Calculated properties

Calculations on Ti4As2O11 (No. 15) with DFT-r2SCAN yield a bulk modulus B0 of 102 GPa.